Q: What does r2SCAN meta-GGA give for the copper tantalum oxide CuTaO3 [R-3c, rhombohedral]?
A: The formation energy from the elements is -2.2 eV per atom.

Task: estimate the r2SCAN meta-GGA result for In4GeS3(001) surface [I4/mmm, tetragonal].
Answer: surface energy per unit area 0.3 J m⁻²

Q: What does r2SCAN meta-GGA give for intermetallic NpCoPt [Imma, orthorhombic]?
A: The site magnetic moment (max.) is 3.85 μ_B, the magnetization is 0.65 T, the magnitude of the spin polarization at the Fermi level is 83 % and the magnetic energy difference ΔE = E_other − E_FM (lowest-energy other order) is -52 meV per magnetic atom.

Q: What does r2SCAN meta-GGA give for the (10-14) surface plane of calcium magnesium sulfide CaMgS2 [R-3m, rhombohedral]?
A: The surface energy per unit area is 0.5 J m⁻².

Task: estimate the r2SCAN meta-GGA result for Sc3Sb2S [P-3m1, trigonal].
Answer: formation energy from the elements -1.4 eV per atom

Q: What does r²SCAN+rVV10 give for ordered Cd0.2Zn0.8Se0.8S0.2 [Imm2, orthorhombic]?
A: The formation energy from the elements is -0.8 eV per atom.

Q: What does r²SCAN+rVV10 give for monoclinic perovskite BiScO3?
A: The formation energy from the elements is -2.6 eV per atom.

Q: What does r²SCAN+DMFT at 600 K with a fixed double counting give for intermetallic Mn5Ir [Cmmm, orthorhombic]?
A: The magnetic-ion share of the DMFT DOS at the gap edge where that share is smaller (0 if gapless or if a wide band sets the gap) is 0.00 % and the DMFT average long-lived local moment per Mn atom is 3.14 μ_B.

Q: What does r2SCAN meta-GGA give for the (20-1) surface of Li3CaGa2 [C2/m]?
A: The surface energy per unit area is 0.6 J m⁻².

Q: What does r2SCAN meta-GGA give for the ruthenium aluminum silicide Ru3Al2Si4 [Cmcm, orthorhombic]?
A: The formation energy from the elements is -0.6 eV per atom.

Task: estimate the r2SCAN meta-GGA result for the sodium iridium fluoride Na2IrF6 [P-31m, trigonal].
Answer: site magnetic moment (max.) 0.52 μ_B, magnetization 0.00 T and magnetic energy difference ΔE = E_other − E_FM (lowest-energy other order) -2 meV per magnetic atom

Q: What does r2SCAN meta-GGA give for Sc7Ge2Te2 [Imm2, orthorhombic] (spin-unpolarized)?
A: The V/N is 22 Å³ per atom.